First-principles data

- rhombohedral yttrium borate (R$\bar{3}$c): DFT (r2SCAN) formation enthalpy -3.35 eV/atom
- rhombohedral HfLu$_3$CN$_3$ (R3m): DFT (r2SCAN) formation enthalpy -1.76 eV/atom
- rhombohedral Pb$_4$Pt$_6$B (R$\bar{3}$m): DFT (PBE) formation enthalpy -0.12 eV/atom
- rhombohedral LaBaBrF$_4$ (R3m): r²SCAN+D3 formation enthalpy -4.00 eV/atom
- trigonal AlBaGeH (P3m1): DFT (r2SCAN) formation enthalpy -0.64 eV/atom
- cubic cadmium oxide (Fm$\bar{3}$m): DFT (r2SCAN) formation enthalpy -1.26 eV/atom; vs expt.: formation enthalpy = -61.7 kcal/mol (monteponite, 298 K)
- hexagonal Ag$_6$Ba$_2$Cs (P6/mmm): DFT (r2SCAN) formation enthalpy -0.17 eV/atom
- tetragonal Pd$_9$CaAs (P4mm): DFT (r2SCAN) formation enthalpy -0.34 eV/atom
- monoclinic PaTe$_3$ (P2$_1$/m): rev-vdW-DF2 formation enthalpy -0.74 eV/atom
- triclinic Pt$_6$CuS$_{14}$ (P$\bar{1}$): DFT (r2SCAN) formation enthalpy -0.35 eV/atom
- monoclinic Nb$_6$Mo$_3$O$_{38}$Se$_6$ (Cm): HSE06+D3 formation enthalpy -1.67 eV/atom
- Ta2NbBi (P4/mmm): r²SCAN+rVV10 formation enthalpy 0.01 eV/atom
- tetragonal BiRbF$_4$ (P4/mmm): DFT (r2SCAN) formation enthalpy -2.74 eV/atom
- ThIrSn3 (I4mm): r²SCAN+rVV10 formation enthalpy -0.42 eV/atom
- rhombohedral Pb$_4$Hf$_9$C$_6$ (R$\bar{3}$m): r²SCAN+rVV10 formation enthalpy -0.83 eV/atom
- Rb2Yb5Si12 (Immm): r²SCAN+rVV10 formation enthalpy -0.44 eV/atom
- hexagonal Sn$_6$Nb$_6$Pr (P6/mmm): DFT (r2SCAN) formation enthalpy -0.36 eV/atom
- hexagonal ZnKSb (P6$_3$/mmc): r²SCAN+rVV10 formation enthalpy -0.50 eV/atom
- WCrB6 (R3m): DFT (r2SCAN) formation enthalpy -0.23 eV/atom
- orthorhombic NiCaGe (Pnma): DFT (r2SCAN) formation enthalpy -0.54 eV/atom
- V2Mo2O11 (P-1): r²SCAN+rVV10 formation enthalpy -2.26 eV/atom
- monoclinic LuGdLa$_2$O$_6$ (P2$_1$/c): DFT (r2SCAN) formation enthalpy -3.72 eV/atom
- trigonal BiSr$_2$I$_2$ (P$\bar{3}$m1): rev-vdW-DF2 formation enthalpy -1.30 eV/atom
- rhombohedral Hf$_2$TlTe$_4$ (R3m): r²SCAN+rVV10 formation enthalpy -0.81 eV/atom